TaRu3 [Pm-3m]; r2SCAN+SOC; theoretical band-gap energy 0.00 eV
KS8 [I-4m2, tetragonal]; MS-B86bl; theoretical band-gap energy 0.00 eV